DFT results

crystal; symmetry; system; method; V/N [Å³ per atom]
AgCNSe; Pnnm; -1.2% biaxial strain in the (010) plane; DFT-PBEsol; 21.4
Pb3CdSe4; Amm2; -; GFN1-xTB (tight binding); 25.8